First-principles data

At the PBE+D3(BJ) level, trigonal Sn$_{3}$NbS$_{8}$ (#164) shows a lattice constant a of 7.313 Å, a lattice constant c of 5.683 Å, a density of 4.451 g/cm³, a mean distance to the nearest neighbour of 2.525 Å and a mean spacing of the layers of 5.683 Å. At the LDA level, a neutral Al vacancy defect (site 3 of 3) in triclinic ordered Ga$_{0.5}$Al$_{0.5}$As (#1) (24-atom cell) (remark: doubtful) shows a net spin moment of the cell of 0.000 μB and a largest spin moment on one atom of 0.000 μB. At the RPBE level, Sn substituting for Sb in KSbO3 (R-3) (1 in 8) shows a net spin moment of the cell of 1 μB and a largest spin moment on one atom of 0.110 μB. At the LDA level, a sheet of Zr2SnPtS8 (C2/m) (1 layer) shows a mean electron effective mass of 0.40 m_e. At the PBE level, rhombohedral WTiC$_{2}$ (#166) shows a density of states within about 0.2 eV of the Fermi level of 0.301 states/eV per atom and a mean Fermi velocity of 6.188 10⁵ m/s. According to PBEsol, the (11$\bar{2}$0) surface of rhombohedral Zn$_{3}$HgCdS$_{5}$ (#160) (7.8 Å film) has an electron affinity of 4.23 eV. According to PBE+D3(BJ), trigonal MoNbSe$_{4}$ (#164) (remark: doubtful) has a density of states within about 0.4 eV of the Fermi level of 0.384 states/eV per atom. According to PBE0@PBE, the (100) surface of orthorhombic Cs$_{3}$BrI$_{2}$ (#65) (9.4 Å film) has an ionization energy of 5.83 eV.